DFT results

With DFT-HSE06, we obtain for a (100) slab of Ir5Pt (Cmmm) (film 3.8 angstroms in thickness) a density of states within about 0.2 eV of the Fermi energy of 1.306 states/eV per atom.
Calculations on a Zn substitutional on Pt (ZnPt) in Pt2Al3 (P-3m1) (1/18 substitution) with r2SCAN+SOC (remark: doubtful: it includes the strain energy of another functional's geometry) yield an energy of substitution of 2.48 eV.
Calculations on a (010) slab of Zn3SSe2 (Cc) (film 11.8 angstroms in thickness) with Stillinger-Weber (force field) yield an E_surf of 1.04 J/m2.
Calculations on a (010) slab of ordered WGe0.5Si1.5 (P21/m) (film 9.1 angstroms in thickness) with v2-sregTM (remark: doubtful) yield a density of states within about 0.2 eV of the Fermi energy of 0.535 states/eV per atom.
With r2SCAN+D3(BJ), we obtain for a Si substitutional on As (SiAs) in Ba2CdAsBi (Cmc21) (1/6 substitution) an energy of substitution of 2.40 eV.
Calculations on Si substituting for Ga in Pt2AgGa (P4/mmm) (1 in 8) with DFT-r2SCAN yield a density of states within about 0.4 eV of the Fermi energy of 0.243 states/eV per atom.
Calculations on the (0001) surface of Co2GaGe2 (P-3m1) (9.4 Å film) with WC yield a density of states within about 0.2 eV of the Fermi energy of 0.565 states/eV per atom.
Calculations on a sheet of CdCl2-type nickel dioxide (3 monolayers) with LAK yield a mh* (harmonic average over directions) of 3.162 m₀.